Task: estimate the rev-vdW-DF2 result for CH$_{2}$CH(CH$_{2}$)NC(CH$_{3}$)NC(CH$_{2}$)CH$_{2}$/NiAl(100) (Al-terminated) (remark: this method missed its lab check).
Answer: formation energy (against CH4(g), NH3(g) and H2(g)) 4.48 eV

Task: estimate the DLPNO-CCSD(T)/CBS//B3LYP-D4 plus ωB97M-V/SMD solvation result for the aqueous oxidation of the Si-Si bond of SiH(SiH3)2-SiH3 (a cluster model of silicon) by H2O2 (2 further explicit waters, etchant at 1 mol/L, multistep oxidation) (remark: this method missed its lab check).
Answer: Gibbs energy barrier at 25 °C (largest rise from the reactants or any minimum reached first) 135.3 kJ/mol and log10 of the Eyring rate per bond in s⁻¹ (25 °C, 1 mol/L of etchant) -10.9

Q: What does PBEsol ΔSCF on r2SCAN+rVV10 geometries give for an S atom (in Cl2OS; bonded to O and 2 Cl, and to C of the surface) of reacted SOCl2 (turned into CH3Cl2OS (with CH3 from the slab, on Si)) on α-cristobalite SiO$_{2}$(101) surface with 2.4 OSi(CH3)3 and 2.4 OH groups per nm² (θ = 0.61 nm⁻²) (remark: not checked against measurements; one of several forms of this termination; other products may be lower; less sure, as electrons probably drifted into a level that the hole pulls down)?
A: The core-level S 2p3/2 binding-energy shift (relative to S bonded to O and 2 Cl in gaseous SOCl2) is -2.68 eV.

Q: What does HISS give for N replacing O near the interface of an amorphous Al$_{2}$O$_{3}$ layer on amorphous InGa$_{3}$Zn$_{2}$O$_{8}$ (1.1 Å into the amorphous InGa3Zn2O8 from interface 1, at a site bonded to 2 Ga + 1 In, Fermi level at the VBM of amorphous InGa3Zn2O8, against N2 molecules and O2 molecules) (remark: one site in one model; includes a wider rearrangement of the stack; not converged with the cell's size; not checked against measurements)?
A: The formation energy (charge +3) is -4.14 eV, the formation energy (charge +2) is -1.57 eV and the formation energy (charge +1) is 1.53 eV.

Q: What does r2SCAN+rVV10//rev-vdW-DF2 give for the dissociation of adsorbed CH$_{2}$ into adsorbed CH and H on Al(CH$_{3}$)-precovered Al/Rh-terminated RhAl(110) (5.9 Al(CH$_{3}$)/nm²) (1.01 nm² surface supercell) (remark: the same calculation in rev-vdW-DF2 missed its lab check on clean surfaces' barriers; the surface itself rearranges; only an estimate, as no saddle converged)?
A: The activation barrier from the adsorbed reactant is 1.68 eV and the energy of the transition state less that on the clean surface, both relative to the gas is 1.67 eV.

Q: What does RPBE give for Sn migration along the coincidence-lattice interface of Cu(111) with Si-terminated 3C-SiC(111) (13:9 coincidence cell, rotation angle 13.9°, SiC strained by -1.4% and -1.4%) (remark: the same calculation in r2SCAN missed its lab check; an idealized interface)?
A: The migration barrier of the pair of substitutional Sn and a vacancy on Cu sites (along [-101]) is 0.91 eV and the migration barrier of the pair of substitutional Sn and a vacancy on Cu sites (along [1-21]) is 0.91 eV.

Q: What does PBE0-D3(BJ)/SMD//B3LYP-D4 give for the oxidation of the Si-Ge bond in the SiGe cluster model SiF$_{3}$-Ge(SiH$_{3}$)$_{3}$ by aqueous peracetic acid (pathway other than the lowest located, oxidation via two or more elementary steps, 3 additional waters treated explicitly, 1 molar etchant) (remark: this method missed its lab check; ωB97M-V's barriers for Ge and SiGe are far above those from measured etch rates)?
A: The Gibbs energy barrier at 25 °C (largest rise from the reactants or any minimum reached first) is 35.2 kJ/mol.

Task: estimate the PBE0-D3(BJ)//ωB97X-D3(BJ) result for Ga(CH$_{3}$)$_{3}$ + (CH$_{3}$)$_{3}$CNH$_{2}$ → Ga((CH$_{3}$)$_{3}$CNH)(CH$_{3}$)$_{2}$ + CH$_{4}$ (protonolysis, gas phase).
Answer: reaction enthalpy at 298 K -62.4 kJ/mol